DFT (r2SCAN) predicts that an O atom (bonded to 2 In and 1 Ga; 3.22 Å from the defect) at an O vacancy with one H 2.5 Å away (charge -1; as H on metal; the missing O was bonded to 3 In and 1 Ga; the metals nearest to the vacant site are Ga at 1.6 Å, In at 2.1 Å, In at 2.2 Å, In at 2.4 Å and In at 3.6 Å) in amorphous In-Ga-Zn-O (In:Ga:Zn = 10:1:1) (remark: such values missed their lab check; a learned potential made the glass; the structure isn't a minimum in HSE06; metals trap two of the electrons, and in HSE06 such forms are almost never as stable as charge +1) has a quadrupole coupling C_Q of ¹⁷O of 4.89 MHz and a field-gradient asymmetry η of 0.21. r2SCAN with semicore states predicts that an O atom (bonded to 3 Zn at 1.88 to 1.96 Å) in amorphous ternary oxide containing indium and zinc in a mole ratio of 1 to 3 (quenched structure 5, no defects) (remark: such values missed their lab check; a learned potential made the glass) has a quadrupole coupling C_Q of ¹⁷O of 3.35 MHz. LAK on r2SCAN geometries gives an O atom (bonded to 2 In and 1 Ga; 3.14 Å from the defect) at interstitial H (charge -1; as a hydroxyl; nearest metals Ga at 2.6 Å, In at 2.7 Å, In at 2.8 Å, In at 3.0 Å and In at 3.4 Å) in amorphous In-Ga-Zn-O (In:Ga:Zn = 3:2:1) (remark: such values missed their lab check; a learned potential made the glass; it may ionize in a larger cell; metals trap two of the electrons, and in HSE06 such forms are almost never as stable as charge +1) a quadrupole coupling C_Q of ¹⁷O of 5.58 MHz. DFT (r2SCAN) predicts that an O atom (bonded to 1 In, 1 Ga and 2 Zn; 2.92 Å from the defect) at an O vacancy holding one H (charge -1; as H on metal; the missing O was bonded to 3 In and 1 Zn; nearest metals In at 1.8 Å, In at 2.2 Å, Zn at 2.2 Å, In at 2.3 Å and Zn at 3.7 Å) in amorphous In-Ga-Zn oxide (In:Ga:Zn = 2:1:2) (remark: such values missed their lab check; a learned potential made the glass; it may ionize in a larger cell; metals trap two of the electrons, and in HSE06 such forms are almost never as stable as charge +1) has a quadrupole coupling C_Q of ¹⁷O of -2.91 MHz and a field-gradient asymmetry η of 0.47.